Computed values

crystal  system  theory  remark  change from the bulk in the spacing between cation layers 1 and 2 (counted from the face with the higher vacuum level) [%]  change from the bulk in the spacing between cation layers 2 and 3 (counted from the face with the higher vacuum level) [%]  change from the bulk in the spacing between cation layers 3 and 4 (counted from the face with the higher vacuum level) [%]  change from the bulk in the spacing between cation layers 4 and 5 (counted from the face with the higher vacuum level) [%]  change from the bulk in the spacing between cation layers 5 and 6 (counted from the face with the higher vacuum level) [%]  change from the bulk in the spacing between cation layers 6 and 7 (counted from the face with the higher vacuum level) [%]
vacuum-separated Hf0.5Zr0.5O2 (112) slab containing 8 cation planes and constructed from the tetragonal structure (space group P42/nmc)  indexed on a 3.6 × 3.6 × 5.2 Å cell, Hf and Zr in alternate planes, with 5 H2O taken up on each face per 37 Å² cell  r2SCAN+rVV10  not checked against measurements; it may have no barrier to the lower form; some molecules are loosely bound and turn easily; sensitive to the arrangement of H; only metastable  -3.5  6.3  -2.1  4.1  -2.7  5.3